DFT results

Formula; Case; Functional; Remark; Passivation reaction energy (negative if exothermic) exchanging atoms with fcc Al and hcp Hf (Fermi level at mid-gap of amorphous InGa3Zn2O8) [eV]
an O vacancy with 2 Al in place of 2 Hf beside it near the interface of amorphous HfO2 on amorphous InGa3Zn2O8; 0.2 Å into the amorphous HfO2 from interface 1; HISS; "one site in one model; includes a wider rearrangement of the stack; a lower structure may be missing; a nearby site is lower; a lower state of another sort isn't counted; a hybrid's energy for a metal is a doubtful reference; not checked against measurements"; 7.64